Calculated properties

With DD-r2SCAN, we obtain for an iridium substitutional on zirconium in monoclinic O2Zr (P21/c, #14) (net spin 2 μB at charge +1 and 1 μB at charge 0) (remark: the spin is unsure; the host also self-traps holes; such values missed their lab check) an Eem for hole capture at q = 0 (vertical, if radiative) of 1.22 eV and a vertical optical transition energy for hole ionization at q = +1 of 2.97 eV. Calculations on a pair made of substitutional tin and an interstitial carbon atom in Si (net spin 1 μB at charge +1 and 0 μB at charge 0) with HISS (remark: such values missed their lab check) yield a vertical emission energy for radiative capture of an electron by the defect in charge state +1 of 0.78 eV, an E_opt (vertical), electron photoionization to the conduction band from charge 0 of 1.05 eV, an Eem for hole capture at q = 0 (vertical, if radiative) of 0.37 eV and a vertical optical transition energy for hole ionization at q = +1 of 0.64 eV. With HISS, we obtain for interstitial Ni in alpha-Al2O3 (R-3c) (net spin 2 μB at charge +2 and 1 μB at charge +1) (remark: such values missed their lab check) a vertical emission energy for radiative capture of an electron by the defect in charge state +2 of 2.75 eV, an E_opt (vertical), electron photoionization to the conduction band from charge +1 of 5.97 eV, an Eem for hole capture at q = +1 (vertical, if radiative) of 3.48 eV and a vertical optical transition energy for hole ionization at q = +2 of 6.70 eV. With DD-r2SCAN, we obtain for a silver substitutional on aluminum in AlN (net spin 2 μB at charge 0 and 1 μB at charge -1) (remark: such values missed their lab check) a vertical emission energy for radiative capture of an electron by the defect in charge state 0 of 3.89 eV, an E_opt (vertical), electron photoionization to the conduction band from charge -1 of 4.98 eV, an Eem for hole capture at q = -1 (vertical, if radiative) of 1.67 eV and a vertical optical transition energy for hole ionization at q = 0 of 2.75 eV. With r2SCAN, we obtain for an iridium substitutional on indium in bixbyite In2O3 (on the In site with 6 O neighbours at a mean 2.18 Å, net spin 2 μB at charge +2 and 1 μB at charge +1) (remark: the host also self-traps holes; such energies were too low in their lab check) an Eem for hole capture at q = +1 (vertical, if radiative) of 0.10 eV and a vertical optical transition energy for hole ionization at q = +2 of 1.34 eV. With HSE06, we obtain for a carbon substitutional on oxygen in ordered Hf0.5Zr0.5O2 (Pc, #7) (on the O site with 2 Hf + 2 Zr neighbours at a mean 2.19 Å, net spin 1 μB at charge +3 and 0 μB at charge +2) (remark: it has rearranged away from the named sites; such energies were too low in their lab check) a vertical emission energy for radiative capture of an electron by the defect in charge state +3 of 1.57 eV and an E_opt (vertical), electron photoionization to the conduction band from charge +2 of 3.83 eV. Calculations on a calcium substitutional on gallium in monoclinic Ga2O3 (on the Ga site with 6 O neighbours at a mean 2.00 Å, net spin 1 μB at charge 0 and 0 μB at charge -1) with HSE06 (remark: such energies were too low in their lab check) yield a vertical emission energy for radiative capture of an electron by the defect in charge state 0 of 2.12 eV. Calculations on a pair made of an indium substitutional on hafnium and a lutetium substitutional on hafnium in monoclinic HfO2 (net spin 1 μB at charge -1 and 0 μB at charge -2, in a metastable form at charge -1) with HISS (remark: one charge is never the lowest (negative U); the pair isn't bound at some charges; such values missed their lab check) yield a vertical emission energy for radiative capture of an electron by the defect in charge state -1 of 3.88 eV. Calculations on a pair made of an aluminum substitutional on gallium and a lithium substitutional on zinc in GaInO4Zn (P2/m, #10) (with its cations ordered, net spin 1 μB at charge 0 and 0 μB at charge -1) with DD-r2SCAN (remark: the pair isn't bound at some charges; such values missed their lab check) yield a vertical emission energy for radiative capture of an electron by the defect in charge state 0 of 1.58 eV and a vertical optical transition energy for hole ionization at q = 0 of 2.50 eV.